Computed values

Al2LaSbO6 (P4/mmm), 1 + 1 superlattice; PBEsol; shear modulus (Hill average) 127.4 GPa; Young's modulus (Hill average) 316.6 GPa; Poisson's ratio (Hill average) 0.243; longitudinal speed of sound in a polycrystal 7.606 km/s; transverse speed of sound in a polycrystal 4.434 km/s; elastic Debye temperature 668.2 K
CaH2 (Fm-3m); PBE+D3(BJ); shear modulus (Hill average) 33.74 GPa; Young's modulus (Hill average) 81.62 GPa; elastic constant C11 97.70 GPa; elastic constant C12 21.38 GPa; elastic constant C44 31.08 GPa; Poisson's ratio (Hill average) 0.209
Ta2MoWN4 (P-6m2), 1 + 1 superlattice; PET-OMat-S (machine-learned potential); shear modulus (Hill average) 179.9 GPa; Young's modulus (Hill average) 460.4 GPa; elastic constant C11 601.1 GPa; elastic constant C12 203.5 GPa; elastic constant C13 222.4 GPa; elastic constant C33 642.0 GPa
Zr2Ti2NbWN6 (P3m1), 1 + 1 superlattice; PET-MAD-S 1.6 (machine-learned potential); shear modulus (Hill average) 92.24 GPa; Young's modulus (Hill average) 244.2 GPa; elastic constant C11 323.4 GPa; elastic constant C12 141.3 GPa; elastic constant C13 208.9 GPa; elastic constant C33 338.1 GPa
AlGaCO (P3m1), 3 + 3 superlattice; MACE-MPA-0 (machine-learned potential); shear modulus (Hill average) 59.88 GPa; Young's modulus (Hill average) 155.0 GPa
MoGeSi (I4mm); SevenNet-l3i5 (machine-learned potential); shear modulus (Hill average) 84.82 GPa; Young's modulus (Hill average) 223.1 GPa; elastic constant C11 276.8 GPa; elastic constant C12 211.2 GPa; elastic constant C13 104.9 GPa; elastic constant C33 418.4 GPa
TaVCN (Pmm2), 2 + 2 superlattice; PET-OMat-S (machine-learned potential); shear modulus (Hill average) 186.5 GPa; Young's modulus (Hill average) 465.9 GPa; Poisson's ratio (Hill average) 0.249; longitudinal speed of sound in a polycrystal 7.269 km/s; transverse speed of sound in a polycrystal 4.204 km/s; elastic Debye temperature 641.8 K
AlGaNP (Pm), 1 + 1 superlattice; PET-MAD-S 1.6 (machine-learned potential); shear modulus (Hill average) 64.83 GPa; Young's modulus (Hill average) 163.8 GPa; Poisson's ratio (Hill average) 0.263; Vickers hardness (empirical estimate) 9.790 GPa; longitudinal speed of sound in a polycrystal 7.218 km/s; transverse speed of sound in a polycrystal 4.094 km/s
PdCo4 (C2/m); MACE-MPA-0 (machine-learned potential); shear modulus (Hill average) 93.84 GPa; Young's modulus (Hill average) 240.6 GPa; highest zone-centre vibration of the computed cell 223.1 cm⁻¹; Poisson's ratio (Hill average) 0.282; longitudinal speed of sound in a polycrystal 5.704 km/s; transverse speed of sound in a polycrystal 3.143 km/s
Hg2SeS (P3m1); Stillinger-Weber (force field); shear modulus (Hill average) 21.30 GPa; Young's modulus (Hill average) 57.09 GPa; elastic constant C11 89.76 GPa; elastic constant C12 46.86 GPa; elastic constant C13 42.13 GPa; elastic constant C33 93.58 GPa
CsRbSn2Br6 (P4/mmm), 1 + 1 superlattice; PET-OMAD-S (machine-learned potential); shear modulus (Hill average) 8.95 GPa; Young's modulus (Hill average) 23.51 GPa; Poisson's ratio (Hill average) 0.314; longitudinal speed of sound in a polycrystal 2.842 km/s; transverse speed of sound in a polycrystal 1.480 km/s; elastic Debye temperature 146.6 K
Cu2AgIn (P4/mmm); PET-MAD-S 1.6 (machine-learned potential); shear modulus (Hill average) 31.20 GPa; Young's modulus (Hill average) 85.03 GPa; highest zone-centre vibration of the computed cell 184.5 cm⁻¹